Simulation summary

| compound | system | theory | remark | result |
|---|---|---|---|---|
| amorphous InGaZnO₄ with a low mass density of 5.24 g cm⁻³ | Zn atom (bonded to 4 O at 1.94 to 2.04 Å), non-defective cell, melt-quench realization 7 | r2SCAN | such values missed their lab check; a learned potential made the glass | ⁶⁷Zn quadrupole coupling constant (C_Q) -8.7 MHz; EFG asymmetry parameter η 0.43 |
| amorphous SiO2 with 4.1 OH per nm² | reaction O-H* + Ru(tmm)(CO)3 → O-Ru(CO)3(tmm·H)* (Ru(tmm)(CO)3 = tricarbonyl(trimethylenemethane)ruthenium) at a full inhibitor layer of pivalic acid (bound by tBuCOOH + OH* → C5H9O2* + H2O; 2.8 per nm²), less one molecule per cell,, 1.45 nm² cell | ωB97M-V//r2SCAN+rVV10 | not checked against measurements; an unconfirmed saddle; one patch of a glass that a learned potential made; the slab has a lower form | transition-state energy referenced to the reactants at infinite separation 0.85 eV; activation barrier from the adsorbed state 1.61 eV; ETS(inhibited) − ETS(uninhibited), each at its best site 0.72 eV |